Simulation summary

Pb₃Mg₂Sn₃S₈ in Cm
functional: PET-OMAD-S (machine-learned potential)
shear modulus (Hill average): 28.74 GPa
Young's modulus (Hill average): 74.27 GPa
Poisson's ratio (Hill average): 0.292
longitudinal speed of sound in a polycrystal: 4.097 km/s
transverse speed of sound in a polycrystal: 2.220 km/s
elastic Debye temperature: 260.0 K

Ga₂AlPAs₂ in P3m1
functional: MACE-MPA-0 (machine-learned potential)
bulk modulus: 77 GPa